DFT results

O vacancy near the Al2O3/4H-SiC(0001) interface, 4.8 Å into the amorphous Al2O3 from interface 1, the Si face, (0001), of 4H-SiC against Al2O3, at a site bonded to 4 Al, Fermi level at the VBM of 4H-SiC, against O2 molecules / HISS (remark: one site in one model; a lower structure may be missing; not checked against measurements) / ΔH_f (q = +2): 3.11 eV
β-Si3N4(0001) surface with 6.0 NH2 and 6.0 NH groups per nm², surface N atom (bonded to 2 Si, and to Hf of the adsorbate; 1.5 Å below the adsorbate-free surface's top heavy atom) beside the adsorbed product of the step N-HfCl3* + NH3 → N-HfCl2(NH2)* + HCl (earlier: HfCl4 binds at N-H and loses Cl as HCl), coverage 0.67 per nm² / HSE06 ΔSCF on r2SCAN+rVV10 geometries (remark: its lab check passed, but had no case like this; the product may have lower forms) / N 1s core-electron binding energy (CEBE) from the adsorbate-free substrate's vacuum level on a scale anchored to one measured line: 399.82 eV / N 1s relative binding energy (substrate line set to zero): -0.62 eV
O interstitial in 3:1:1 (In:Ga:Zn) amorphous In-Ga-Zn oxide, at a site where it rests at charge 0 as a peroxide ion, with O bonded to In at 2.23 Å, In at 2.26 Å, and O bonded to In at 2.08 Å, Ga at 2.14 Å / DFT-HSE06 (remark: a learned potential made the glass; not checked against measurements, and a related check on crystals missed; a single hole may be bound too weakly; one site in one model) / (1-/0) level's depth below the conduction band minimum: -0.32 eV / (2-/1-) level's depth below the conduction band minimum: 0.75 eV / (1-/0) level relative to the valence band maximum: 2.70 eV / (2-/1-) level relative to the valence band maximum: 1.64 eV
bare Cu(111), RuO4 adsorbed on a full inhibitor layer of hexanethiol (bound by HexSH → C6H13S* + ½ H2; 6.1 per nm²), 1.48 nm² cell / rev-vdW-DF2//r2SCAN+rVV10 (remark: not checked against measurements; the adsorbed precursor has a lower state, perhaps behind a barrier) / energy of molecular adsorption, with negative values meaning bound: -0.67 eV